compound & symmetry & system & theory & result \\
\hline
hexagonal N3 Rh1 Sr3 & P6$_3$/m, hexagonal & (0001)-oriented surface, 5.3 Å film & GGA-PBEsol & electron work function 2.77 eV \\
Sr2Si2S3O3 & Fmmm & - & r2SCAN meta-GGA & mean atomic volume 14.8 Å3/atom \\